Calculated properties

compound  symmetry  theory  crystal density [g/cm3]  E$_{coh}$ [eV/atom]  electronic density of states at the Fermi level N(E$_F$) [per eV per atom]
Ir$_5$FeMnZr  I4mm, tetragonal  r²SCAN  16.66  6.65  0.664